Calculated properties

HSE06 run on HfO2 on Si(001), added Sb atom (bonded to 1 O at 2.02 Å and 2 Si at 2.61 to 2.62 Å; 0.1 Å into the Si from the interface) at a Si dangling bond (backed by two Si and one O) with Sb in place of the Si (charge 0; 0.1 Å into the Si from the interface) in a stack (remark: one small model of the interface) finished: antimony partial atomic charge (IAO scheme, ground state) = 0.61 e